Computed values

Compound & Symmetry & Theory & Remark & Energy of mixing ΔE$_{mix}$ (reference states: NbReSi$_{4}$ and TaReSi$_{4}$, both in space group C2/m) [meV per atom] \\
\hline
TaNbRe2Si8 & P-1 & DFT (PBEsol) & doubtful: it includes the strain energy of another functional's geometry & -0.183 \\